Simulation summary

formula; space group; case; lab value; theory; remark; formation energy per atom [eV atom⁻¹]
orthorhombic AlInAsSb; Ima2; Ima2 order; -; PET-OMAD-S+D3(BJ) (machine-learned potential); -; -0.10
orthorhombic Pb2ScTaO6 (lead scandium tantalate); Pmm2; -; -; PBE; doubtful: it includes the strain energy of another functional's geometry; -2.35
rhombohedral SrBa3Si8; R32; -; -; PET-OMat-S (machine-learned potential); -; -0.31
rhombohedral LiGaS2 (lithium thiogallate); R3m; -; -; PBEsol+D3; -; -1.01
cubic Cd2KRbF6; Fm-3m; -; -; PBEsol; -; -2.41
Y3AlIn2N6; P31m; -; -; PBE; doubtful: it includes the strain energy of another functional's geometry; -1.08
orthorhombic SnZrPb2O6; Pmm2; -; -; PBEsol; -; -2.00
orthorhombic CoNiMn2; Pmm2; -; -; LDA; doubtful: it includes the strain energy of another functional's geometry; 0.03
tetragonal Cu2NI; I-4m2; -; -; LDA; -; 0.16
rhombohedral AgAlO2 (silver aluminate); R-3m; -; -; r2SCAN; doubtful: it includes the strain energy of another functional's geometry; -2.12
cubic V2C (divanadium carbide); Fd-3m; -; V2C (phase not stated): formation enthalpy = -146 kJ/mol (298 K); r2SCAN; doubtful: it includes the strain energy of another functional's geometry; -0.46
orthorhombic Sn2NiCu5; Amm2; -; -; r2SCAN; -; 0.00